{"formula": "Cs₂GeI₄", "sg": "No. 139", "xc": "r2SCAN", "lattice parameter a [Å]": 5.891, "c lattice constant [Å]": 19.24}